r2SCAN run on Ca2Fe2N3 [C2/m], (111)-oriented surface finished: surface energy = 1.13 J/m²
r2SCAN run on sinoite (Si2ON2), (100)-oriented surface finished: surface energy = 2.72 J/m²
r2SCAN run on pyrochlore La2Sn2O7, (111)-oriented surface (remark: may be polar) finished: surface energy = 1.50 J/m²
r²SCAN+rVV10 run on Sr5In2Bi6 [Pbam], (100)-oriented surface finished: surface energy = 0.64 J/m²